Computed values

We ran HSE06 on r2SCAN+rVV10 geometries on a free-standing (100) film of 6 cation layers cut from antipolar orthorhombic (Pbca) Hf0.5Zr0.5O2 (indexed on a 10.0 × 5.2 × 5.1 Å cell, Hf and Zr in alternate planes, 2×1 cell, bare) (remark: not checked against measurements; the k-mesh can miss a band edge) and found that its electron affinity from the bulk CBM, averaged over both surfaces is 3.69 eV.
We ran one-shot HSE06 on r2SCAN+rVV10 orbitals and geometries on a free-standing HfO2 slab (parent phase: tetragonal P42/nmc, orientation: (100), cation layers: 8) (indexed in a 3.6 × 3.6 × 5.2 Å basis, double-sided HCl adsorption, 1 per side per 37 Å² cell) (remark: not checked against measurements; sensitive to the arrangement of H; the k-mesh can miss a band edge) and found that its electron affinity from the bulk CBM, averaged over both surfaces is 2.52 eV.
When a polar o-phase (Pca21) ZrO2 (100) film with 8 layers of metal ions and vacuum on both sides (polar axis ∥ c, adsorbate-free) is calculated with HSE06 on r2SCAN+rVV10 geometries (remark: not checked against measurements; the k-mesh can miss a band edge), the electron affinity from the bulk CBM, averaged over both surfaces is 3.04 eV.
We ran one-shot HSE06 on r2SCAN+rVV10 orbitals and geometries on a free-standing (101)-cut membrane of rutile-structured TiO2 (P42/mnm) comprising 3 cationic layers (nothing adsorbed on either face) (remark: not checked against measurements; one-shot gaps come out too wide in this compound; the k-mesh can miss a band edge) and found that its electron affinity from the bulk CBM, averaged over both surfaces is 3.76 eV.